## InLiSi$_{2}$O$_{6}$ (C222)
vdW-DF-cx results
remark: doubtful: it includes the strain energy of another functional's geometry
energy of formation: -2.4 eV/atom

## GaSrB$_{2}$O$_{6}$ (R-3)
rVV10 results
remark: doubtful: it includes the strain energy of another functional's geometry
energy of formation: -2.4 eV/atom

## ZrSiC$_{2}$ (Cm)
PET-OMAD-S (machine-learned potential) results
energy of formation: 0.0 eV/atom

## AlCuPd$_{2}$ (I4/mmm)
r2SCAN+rVV10 results
energy of formation: -0.6 eV/atom

## ordered Cs$_{0.5}$Rb$_{0.5}$I$_{0.5}$Br$_{0.5}$ (Imm2)
vdW-DF-cx results
energy of formation: -2.1 eV/atom

## Sr2Au3Ge (R-3m)
r2SCAN-L results
energy of formation: -0.5 eV/atom

## PNbO4 (I41/a)
DFT-LDA results
remark: doubtful: it includes the strain energy of another functional's geometry
energy of formation: -2.3 eV/atom

## NaLi3Cu4S4 (C2/m)
hybrid DFT (HSE06) results
energy of formation: -0.8 eV/atom

## Zn$_{3}$AgLa$_{2}$ (P-6m2)
hybrid DFT (HSE06) results
energy of formation: -0.3 eV/atom

## Au$_{3}$Ba$_{2}$Si (Pmm2)
LAK results
remark: doubtful: it includes the strain energy of another functional's geometry
energy of formation: -0.7 eV/atom

## CuGeAsTe (R3m)
DFT (r2SCAN) results
energy of formation: -0.1 eV/atom

## ordered ZnSe$_{0.2}$Te$_{0.8}$ (R-3m)
DFT (r2SCAN) results
energy of formation: -0.3 eV/atom

## ordered GaP$_{0.25}$As$_{0.5}$Sb$_{0.25}$ (P-42m)
PET-OMAD-S (machine-learned potential) results
energy of formation: -0.3 eV/atom

## ordered Mg$_{0.5}$Zn$_{0.5}$S (R3m)
PBEsol+D3(BJ) results
energy of formation: -1.2 eV/atom

## SnHf2SiO8 (P2/m)
hybrid DFT (HSE06) results
energy of formation: -2.8 eV/atom

## Au2SnGeAs2 (P1)
AM05 results
remark: doubtful: it includes the strain energy of another functional's geometry
energy of formation: -0.1 eV/atom